Simulation summary

amorphous ZnO/Ta2O5-doped TiO2 (17.6 mol% ZnO and 3.6 mol% Ta2O5) | r2SCAN+rVV10 (remark: a learned potential made the glass; this method failed its lab check; its conductivities tend to be low) | Allen-Feldman thermal conductivity at 300 K: 1.11 W/(m K) | thermal diffusivity at 300 K: 0.412 mm²/s